First-principles data

We ran r²SCAN+rVV10 on trigonal SrPbZn₂O₂S₂ (space group P3m1) (remark: doubtful) and found that its hole conductivity effective mass (directional harmonic mean) is 1.423 m_e.
When a (001)-oriented surface of cubic CdZrF₆ (space group Fm3̄m) (12.7 Å thick film) is calculated with hybrid DFT (HSE06), the electron affinity χ is 3.57 eV.
We ran hybrid DFT (HSE06) on a (001)-oriented surface of orthorhombic TiNb₂Ru₆Al₃ (space group Immm) (12.9 Å thick film) and found that its work function φ is 4.54 eV.
When Ge-site Ir in monoclinic Cu₂GeTe₃ (space group Cm) (1/5 substitution) is calculated with TASK, the density of states N(E) averaged over approximately EF ± 0.4 eV is 0.237 states/eV per atom.
We ran HISS on P-site N (site 1 of 2) in triclinic SrV₂P₄O₁₄ (space group P1̄) (1/8 substitution) (remark: doubtful) and found that its calculated largest gap near EF is 2.848 eV.
We ran BEEF-vdW on a neutral Si vacancy (site 2 of 2) in Mg3Y2Si3N8 (space group Pm) (32-atom cell) and found that its total spin magnetic moment of the cell is 4 μ_B and its highest spin moment of any atom is 0.504 μ_B.
We ran r²SCAN+rVV10 on a (112̄0)-oriented surface of rhombohedral MoGeO₂ (space group R3̄m) (4.2 Å thick film) (remark: doubtful) and found that its density of states N(E) averaged over approximately EF ± 0.2 eV is 0.372 states/eV per atom.
We ran r²SCAN+D3(BJ) on a 2D sheet of triclinic WReS₄ (space group P1̄) (N = 2 layers) and found that its electron affinity χ is 5.76 eV.
When a (100)-oriented surface of monoclinic K₂CdSbH (space group P2₁/m) (7.1 Å thick film) is calculated with DFT (r2SCAN), the calculated bandgap energy is 1.08 eV.
When tetragonal MoPt₂Ag (space group P4/mmm) is calculated with DFT (PBEsol), the θD from the mean sound velocity is 328.9 K.
We ran r²SCAN+rVV10 on Ga-site Si in orthorhombic Co₅Ni₂Ga (space group Amm2) (1/4 substitution) (remark: doubtful: it includes the strain energy of another functional's geometry) and found that its substitution energy is -0.65 eV.
When neutral interstitial Ar in monoclinic SrPt₃P (space group C2/m) (calculated in a cell of 30 atoms) is calculated with hybrid DFT (HSE06), the density of states N(E) averaged over approximately EF ± 0.4 eV is 0.258 states/eV per atom.
When Al-site Si in tetragonal V₃W₂Al (space group P4/mmm) (1/4 substitution) is calculated with hybrid DFT (HSE06) (remark: doubtful: the average over energy may be far from the value at the Fermi level itself, and can even change the other way), the density of states N(E) averaged over approximately EF ± 0.4 eV is 0.524 states/eV per atom.
When tetragonal TiIn₃ (space group I4/mmm) is calculated with DFT (r2SCAN), the density of states N(E) averaged over approximately EF ± 0.4 eV is 0.499 states/eV per atom.
When the (100) surface of RbCaCl3 (space group P4/mbm) (11.1 Å film) is calculated with HSE12, the calculated minimum vertical band gap is 6.503 eV.
We ran MACE-MPA-0 (machine-learned potential) on rhombohedral Rh₄Co (space group R3̄m) and found that its atomic volume is 13.7 Å³/atom.
When monoclinic Hf₃ZrN₄ (space group C2/c) is calculated with optB88-vdW, the density of states N(E) averaged over approximately EF ± 0.4 eV is 0.299 states/eV per atom.
When Ti3NbC2N2 (space group R3m) is calculated with DFT (PBEsol), the density of states N(E) averaged over approximately EF ± 0.4 eV is 0.362 states/eV per atom.
We ran DFT (PBEsol) on MgLaZnIn (space group F-43m) (remark: without LO-TO splitting) and found that its highest phonon wavenumber at q = 0 (without LO–TO splitting) is 181 1/cm.
When a neutral Al-on-Ni antisite in Ru2CoNi2Al5 (space group P4/mmm) (40-atom cell) is calculated with DFT (PBEsol) (remark: doubtful), the total spin magnetic moment of the cell is 1.695 μ_B.
We ran r²SCAN+D3(BJ)-ATM on a (100)-oriented surface of monoclinic TaIrO₄ (space group C2/m) (11.9 Å thick film) and found that its ionization energy is 6.56 eV.
When a film with its surfaces parallel to the (001) planes of MnAsSe (film thickness ~8 Å, plane indexed on the ordered lattice, Bi replacing the outermost As atoms) is calculated with v2-sregTM (remark: doubtful), the ionization energy is 4.43 eV.
When a (100)-oriented surface of tetragonal BaFe₂Se₄ (space group I4/m) (11.5 Å thick film) is calculated with DFT-LDA, the total magnetic moment per atom is 0.61 μ_B/atom.
We ran DFT (r2SCAN) on a neutral vacant Nb site (16-fold site) in hexagonal NbCo (space group P6₃/mmc) (calculated in a cell of 36 atoms) and found that its density of states N(E) averaged over approximately EF ± 0.4 eV is 1.116 states/eV per atom.